{"formula": "ZnCr2Te4", "sg": "Fd-3m", "xc": "DFT (PBE)", "density [g cm⁻³]": 6.044, "⟨d_NN⟩ [Å]": 2.701, "a-axis lattice constant [Å]": 11.43, "average distance from the Cr site to its 6 nearest neighbors [Å]": 2.742}
{"formula": "trigonal CoCuIn", "sg": "P3m1", "xc": "DFT-LDA", "density [g cm⁻³]": 9.942, "⟨d_NN⟩ [Å]": 2.535, "a-axis lattice constant [Å]": 4.194, "cell parameter along the c axis [Å]": 5.204, "average distance from the Co site to its 14 nearest neighbors [Å]": 2.750}
{"formula": "HgCdTe2", "sg": "R3m", "xc": "DFT (PBE)", "density [g cm⁻³]": 6.498, "⟨d_NN⟩ [Å]": 2.864}
{"formula": "Y2Sc3Al2N7", "sg": "Imm2", "xc": "DFT (PBE)", "density [g cm⁻³]": 4.708, "⟨d_NN⟩ [Å]": 2.181, "a-axis lattice constant [Å]": 3.167, "unit-cell parameter b [Å]": 4.656, "cell parameter along the c axis [Å]": 22.23, "average distance from the Al site to its 6 nearest neighbors [Å]": 2.197}